Calculated properties

The (010) surface of TiPtGe2 (Pmc21) (6.5 Å film) was studied in PBE, where its DOS within ~0.2 eV of E_F equals 0.713 states/eV per atom.